Relaxed structures from a DFT study of the reaction PH* → P* + H* (decomposition of an adsorbed fragment; the group's H moves to a surface Ge atom that is two bonds from its site) bridging the two atoms of one dimer (Ge and Ge) on otherwise clean Ge(001)-2×1

They can include metastable forms and reference structures, such as a clean host or a free molecule. Learned potentials proposed many of the starting structures, and made any amorphous part.

A slab (Ge112H33P), relaxed in r2SCAN+rVV10 with the first 64 atoms held:
146
Lattice="16.001 0 0 0 16.001 0 0 0 25" pbc="T T F"
H 2 0.829 6
H 6 0.829 6
H 10.001 0.829 6
H 14.001 0.829 6
H 2 3.171 6
H 6 3.171 6
H 10.001 3.171 6
H 14.001 3.171 6
H 2 4.829 6
H 6 4.829 6
H 10.001 4.829 6
H 14.001 4.829 6
H 2 7.171 6
H 6 7.171 6
H 10.001 7.171 6
H 14.001 7.171 6
H 2 8.83 6
H 6 8.83 6
H 10.001 8.83 6
H 14.001 8.83 6
H 2 11.172 6
H 6 11.172 6
H 10.001 11.172 6
H 14.001 11.172 6
H 2 12.83 6
H 6 12.83 6
H 10.001 12.83 6
H 14.001 12.83 6
H 2 15.172 6
H 6 15.172 6
H 10.001 15.172 6
H 14.001 15.172 6
Ge 2 2 7
Ge 6 2 7
Ge 10.001 2 7
Ge 14.001 2 7
Ge 2 6 7
Ge 6 6 7
Ge 10.001 6 7
Ge 14.001 6 7
Ge 2 10.001 7
Ge 6 10.001 7
Ge 10.001 10.001 7
Ge 14.001 10.001 7
Ge 2 14.001 7
Ge 6 14.001 7
Ge 10.001 14.001 7
Ge 14.001 14.001 7
Ge 0 2 8.414
Ge 4 2 8.414
Ge 8.001 2 8.414
Ge 12.001 2 8.414
Ge 0 6 8.414
Ge 4 6 8.414
Ge 8.001 6 8.414
Ge 12.001 6 8.414
Ge 0 10.001 8.414
Ge 4 10.001 8.414
Ge 8.001 10.001 8.414
Ge 12.001 10.001 8.414
Ge 0 14.001 8.414
Ge 4 14.001 8.414
Ge 8.001 14.001 8.414
Ge 12.001 14.001 8.414
Ge 4.015 0 9.827
Ge 7.941 0 9.825
Ge 12.013 0 9.826
Ge 15.939 0 9.823
Ge 4.059 3.999 9.821
Ge 7.985 3.995 9.813
Ge 12.063 3.996 9.819
Ge 15.986 4 9.824
Ge 4.015 8 9.828
Ge 7.966 8.001 9.833
Ge 12.009 8 9.834
Ge 15.932 8.001 9.83
Ge 4.058 12.002 9.821
Ge 7.985 12.007 9.814
Ge 12.063 12.005 9.819
Ge 15.986 12.002 9.824
Ge 1.969 0.001 11.145
Ge 2.031 4.002 11.144
Ge 10.025 3.993 11.124
Ge 1.967 8 11.147
Ge 2.031 12.002 11.145
Ge 10.025 12.009 11.125
Ge 9.969 0 11.153
Ge 9.981 7.999 11.191
Ge 5.975 0 11.332
Ge 13.973 0 11.328
Ge 6.03 3.99 11.317
Ge 14.03 4.003 11.327
Ge 5.988 7.998 11.321
Ge 13.965 7.999 11.344
Ge 6.03 12.009 11.317
Ge 14.029 11.997 11.328
Ge 2.002 2.002 12.532
Ge 10.012 2.007 12.526
Ge 1.999 6 12.538
Ge 10.042 5.961 12.532
Ge 2 10.003 12.534
Ge 10.04 10.037 12.531
Ge 2.003 14.002 12.535
Ge 10.012 13.995 12.53
Ge 6.003 2.002 12.795
Ge 14.008 2.001 12.785
Ge 5.984 5.992 12.773
Ge 13.99 5.988 12.803
Ge 5.979 10.006 12.771
Ge 13.992 10.01 12.804
Ge 6.002 13.999 12.792
Ge 14.009 13.999 12.785
Ge 0.091 1.871 14.128
Ge 8.1 1.856 14.123
Ge 3.914 2.129 14.128
Ge 11.924 2.13 14.123
Ge 3.912 5.866 14.134
Ge 11.9 5.852 14.135
Ge 8.089 5.974 14.086
Ge 0.083 6.127 14.13
Ge 0.085 9.869 14.129
Ge 8.087 10.036 14.08
Ge 3.908 10.13 14.133
Ge 11.898 10.153 14.132
Ge 3.917 13.869 14.131
Ge 11.926 13.872 14.128
Ge 0.09 14.127 14.13
Ge 8.096 14.153 14.123
Ge 11.016 0.001 14.902
Ge 0.987 4 14.919
Ge 3.013 7.997 14.918
Ge 0.988 11.996 14.917
Ge 3.015 15.999 14.914
Ge 9.06 3.926 14.972
Ge 9.055 12.083 14.971
Ge 8.88 8.006 15.16
Ge 11.364 8 15.179
Ge 0.626 -0.001 15.742
Ge 8.63 0.003 15.741
Ge 3.38 3.995 15.748
Ge 0.623 7.997 15.743
Ge 3.381 12.001 15.748
Ge 11.45 3.984 15.774
Ge 11.444 12.016 15.772
P 10.067 7.9 17.18
H 10.07 9.319 17.334

A slab (Ge112H33P), relaxed in r2SCAN+rVV10 with the first 64 atoms held:
146
Lattice="16.001 0 0 0 16.001 0 0 0 25" pbc="T T F"
H 2 0.829 6
H 6 0.829 6
H 10.001 0.829 6
H 14.001 0.829 6
H 2 3.171 6
H 6 3.171 6
H 10.001 3.171 6
H 14.001 3.171 6
H 2 4.829 6
H 6 4.829 6
H 10.001 4.829 6
H 14.001 4.829 6
H 2 7.171 6
H 6 7.171 6
H 10.001 7.171 6
H 14.001 7.171 6
H 2 8.83 6
H 6 8.83 6
H 10.001 8.83 6
H 14.001 8.83 6
H 2 11.172 6
H 6 11.172 6
H 10.001 11.172 6
H 14.001 11.172 6
H 2 12.83 6
H 6 12.83 6
H 10.001 12.83 6
H 14.001 12.83 6
H 2 15.172 6
H 6 15.172 6
H 10.001 15.172 6
H 14.001 15.172 6
Ge 2 2 7
Ge 6 2 7
Ge 10.001 2 7
Ge 14.001 2 7
Ge 2 6 7
Ge 6 6 7
Ge 10.001 6 7
Ge 14.001 6 7
Ge 2 10.001 7
Ge 6 10.001 7
Ge 10.001 10.001 7
Ge 14.001 10.001 7
Ge 2 14.001 7
Ge 6 14.001 7
Ge 10.001 14.001 7
Ge 14.001 14.001 7
Ge 0 2 8.414
Ge 4 2 8.414
Ge 8.001 2 8.414
Ge 12.001 2 8.414
Ge 0 6 8.414
Ge 4 6 8.414
Ge 8.001 6 8.414
Ge 12.001 6 8.414
Ge 0 10.001 8.414
Ge 4 10.001 8.414
Ge 8.001 10.001 8.414
Ge 12.001 10.001 8.414
Ge 0 14.001 8.414
Ge 4 14.001 8.414
Ge 8.001 14.001 8.414
Ge 12.001 14.001 8.414
Ge 7.945 0 9.832
Ge 12.008 0.003 9.829
Ge 4.048 3.993 9.808
Ge 7.989 4.007 9.831
Ge 12.051 4.007 9.835
Ge 15.992 3.995 9.813
Ge 4.012 8.003 9.821
Ge 7.952 8.001 9.825
Ge 12.025 7.998 9.82
Ge 15.939 8.001 9.823
Ge 4.063 12.002 9.822
Ge 7.987 12.003 9.821
Ge 12.059 12 9.822
Ge 15.987 12.001 9.826
Ge 4.02 15.999 9.831
Ge 15.937 15.998 9.823
Ge 2.027 3.993 11.142
Ge 1.969 8.002 11.144
Ge 9.989 8.022 11.149
Ge 2.034 12.002 11.143
Ge 10.026 12.027 11.139
Ge 1.967 15.995 11.142
Ge 9.972 0.004 11.167
Ge 10.023 4.023 11.19
Ge 6.011 3.961 11.297
Ge 14.038 3.966 11.308
Ge 5.978 8.008 11.315
Ge 13.973 7.998 11.332
Ge 6.028 12.013 11.324
Ge 14.027 11.999 11.325
Ge 5.98 15.98 11.342
Ge 13.97 15.981 11.325
Ge 2.001 1.995 12.531
Ge 1.994 5.997 12.522
Ge 1.997 10.002 12.535
Ge 10.022 10.016 12.51
Ge 1.999 13.999 12.54
Ge 10.01 2.014 12.565
Ge 10.026 6.066 12.586
Ge 9.977 14.01 12.552
Ge 5.927 5.97 12.709
Ge 14.039 5.962 12.746
Ge 5.999 1.985 12.796
Ge 14.001 1.975 12.781
Ge 5.996 10.006 12.778
Ge 13.98 10.005 12.79
Ge 6.031 13.989 12.822
Ge 13.975 13.989 12.798
Ge 7.988 5.943 14.048
Ge 0.084 1.852 14.122
Ge 3.909 2.116 14.125
Ge 11.932 2.094 14.141
Ge 11.978 5.814 14.106
Ge 3.896 5.858 14.119
Ge 0.092 6.112 14.116
Ge 0.074 9.87 14.121
Ge 3.915 10.136 14.131
Ge 8.125 10.118 14.058
Ge 11.872 10.202 14.113
Ge 11.893 13.819 14.145
Ge 3.922 13.86 14.128
Ge 8.133 14.041 14.148
Ge 0.073 14.119 14.122
Ge 8.076 1.82 14.157
Ge 0.986 3.979 14.908
Ge 3.015 8 14.9
Ge 0.978 11.995 14.915
Ge 3.011 15.984 14.913
Ge 11.006 15.961 14.896
Ge 9.037 3.912 14.953
Ge 8.521 8.001 15.25
Ge 11.555 7.996 15.162
Ge 8.848 12.041 15.401
Ge 3.377 3.987 15.74
Ge 0.62 7.99 15.726
Ge 3.371 12.001 15.747
Ge 8.629 15.942 15.726
Ge 0.62 15.986 15.737
Ge 11.423 3.977 15.757
Ge 11.389 11.993 15.832
P 10.068 7.2 16.637
H 8.083 11.97 16.74

A slab (Ge112H33P), relaxed in r2SCAN+rVV10 with the first 64 atoms held:
146
Lattice="16.001 0 0 0 16.001 0 0 0 25" pbc="T T F"
H 2 0.829 6
H 6 0.829 6
H 10.001 0.829 6
H 14.001 0.829 6
H 2 3.171 6
H 6 3.171 6
H 10.001 3.171 6
H 14.001 3.171 6
H 2 4.829 6
H 6 4.829 6
H 10.001 4.829 6
H 14.001 4.829 6
H 2 7.171 6
H 6 7.171 6
H 10.001 7.171 6
H 14.001 7.171 6
H 2 8.83 6
H 6 8.83 6
H 10.001 8.83 6
H 14.001 8.83 6
H 2 11.172 6
H 6 11.172 6
H 10.001 11.172 6
H 14.001 11.172 6
H 2 12.83 6
H 6 12.83 6
H 10.001 12.83 6
H 14.001 12.83 6
H 2 15.172 6
H 6 15.172 6
H 10.001 15.172 6
H 14.001 15.172 6
Ge 2 2 7
Ge 6 2 7
Ge 10.001 2 7
Ge 14.001 2 7
Ge 2 6 7
Ge 6 6 7
Ge 10.001 6 7
Ge 14.001 6 7
Ge 2 10.001 7
Ge 6 10.001 7
Ge 10.001 10.001 7
Ge 14.001 10.001 7
Ge 2 14.001 7
Ge 6 14.001 7
Ge 10.001 14.001 7
Ge 14.001 14.001 7
Ge 0 2 8.414
Ge 4 2 8.414
Ge 8.001 2 8.414
Ge 12.001 2 8.414
Ge 0 6 8.414
Ge 4 6 8.414
Ge 8.001 6 8.414
Ge 12.001 6 8.414
Ge 0 10.001 8.414
Ge 4 10.001 8.414
Ge 8.001 10.001 8.414
Ge 12.001 10.001 8.414
Ge 0 14.001 8.414
Ge 4 14.001 8.414
Ge 8.001 14.001 8.414
Ge 12.001 14.001 8.414
Ge 7.944 0.001 9.833
Ge 12.004 0.002 9.83
Ge 4.047 3.993 9.808
Ge 7.988 4.006 9.831
Ge 12.05 4.007 9.835
Ge 15.991 3.995 9.814
Ge 4.014 8.004 9.823
Ge 7.95 8.001 9.825
Ge 12.02 7.999 9.823
Ge 15.942 8.001 9.821
Ge 4.063 12.002 9.821
Ge 7.98 12.002 9.821
Ge 12.052 11.999 9.818
Ge 15.989 12.001 9.827
Ge 4.025 15.998 9.833
Ge 15.941 15.999 9.82
Ge 2.026 3.994 11.143
Ge 1.97 8.002 11.144
Ge 2.035 12.003 11.146
Ge 10.023 12.02 11.135
Ge 1.97 15.996 11.141
Ge 9.968 -0.001 11.171
Ge 10.022 4.02 11.19
Ge 9.984 8.017 11.153
Ge 6.01 3.962 11.297
Ge 14.036 3.966 11.309
Ge 5.98 8.017 11.32
Ge 13.975 7.992 11.328
Ge 6.022 12.018 11.328
Ge 14.021 11.997 11.317
Ge 5.983 15.976 11.348
Ge 13.972 15.989 11.317
Ge 2 1.995 12.53
Ge 1.995 5.997 12.523
Ge 2 10 12.536
Ge 9.986 10.013 12.513
Ge 2.003 14.001 12.54
Ge 9.949 13.998 12.546
Ge 10.002 2.011 12.567
Ge 10.02 6.06 12.588
Ge 5.926 5.973 12.706
Ge 14.039 5.962 12.749
Ge 5.997 1.987 12.795
Ge 14 1.975 12.785
Ge 6.015 10.015 12.786
Ge 14.003 10.003 12.781
Ge 6.055 13.991 12.836
Ge 13.999 13.992 12.78
Ge 0.086 1.854 14.123
Ge 3.907 2.117 14.125
Ge 11.929 2.115 14.145
Ge 11.975 5.817 14.103
Ge 3.898 5.861 14.119
Ge 7.982 5.956 14.055
Ge 0.093 6.114 14.118
Ge 0.084 9.87 14.129
Ge 3.924 10.138 14.126
Ge 11.875 10.108 14.073
Ge 8.12 10.24 14.101
Ge 3.932 13.862 14.123
Ge 11.896 13.928 14.093
Ge 0.081 14.122 14.127
Ge 8.07 1.827 14.162
Ge 8.144 13.932 14.191
Ge 10.957 0.012 14.919
Ge 0.987 3.982 14.909
Ge 3.022 8.005 14.9
Ge 0.987 11.998 14.918
Ge 3.015 15.982 14.914
Ge 9.031 3.924 14.956
Ge 11.551 7.962 15.213
Ge 8.511 8.054 15.198
Ge 11.088 12.015 15.425
Ge 3.378 3.989 15.739
Ge 0.625 7.989 15.731
Ge 3.379 12.003 15.743
Ge 8.588 15.918 15.708
Ge 0.622 15.991 15.741
Ge 11.417 3.991 15.759
Ge 8.549 12.03 15.815
P 9.994 7.196 16.628
H 11.905 11.999 16.736
